| formula | space group | case | method | remark | result |
|---|---|---|---|---|---|
| clean (110) surface of molybdenum | - | reaction iPrOH → C3H7O* + H* (by C-H scission; iPrOH = isopropanol), slab cell with a surface area of 1.12 nm² | r2SCAN+rVV10 | - | C–H separation at the saddle point for the bond that breaks 1.53 Å; lower bound on ν_imag of the transition state 1056 cm^-1 |
| clean (111) surface of copper | - | reaction AlMe3 → C3H8Al* + H* (by C-H scission; AlMe3 = trimethylaluminium), slab cell with a surface area of 0.88 nm² | RPBE//r2SCAN+rVV10 | r2SCAN+rVV10 missed its lab check on barriers | ΔE‡ (from the adsorbed state) 1.17 eV; transition-state energy relative to the separated reactants 1.55 eV |
| amorphous In-Zn mixed oxide with a molar In-to-Zn ratio of 5:1 | - | O atom (bonded to 4 In; 2.96 Å from the defect) at an O vacancy holding two H (charge 0; as two H on metals; the missing O was bonded to 4 In and 1 Zn; nearest metals Zn at 1.7 Å, In at 2.4 Å, In at 2.6 Å, In at 2.7 Å and In at 2.7 Å) | LAK on r2SCAN geometries | such values missed their lab check; a learned potential made the glass | ¹⁷O quadrupolar coupling constant C_Q -1.85 MHz |
| LuNiAl2 | No. 63 | structure optimized with r2SCAN, axes chosen so that b > c > a | r2SCAN + Boltzmann transport with a constant relaxation time | this method missed its lab check on Hall coefficients for a constant mean free path; a component's sign depends on the scattering that is assumed; so anisotropic that a polycrystal's value can lie far from the mean | ordinary Hall coefficient for B ∥ a and ω_cτ ≪ 1 at 295 K (R_H < 0 for electrons) -0.061 ×10⁻¹⁰ m³/C; ordinary Hall coefficient R_0 at 295 K in a weak field parallel to b (negative for electron-like carriers) 1.97 ×10⁻¹⁰ m³/C; low-field ordinary Hall coefficient R_H at 295 K for B ∥ c 3.10 ×10⁻¹⁰ m³/C; directional mean of the ordinary Hall coefficient for ω_cτ ≪ 1 at 295 K (R_H < 0 for electrons) 1.67 ×10⁻¹⁰ m³/C |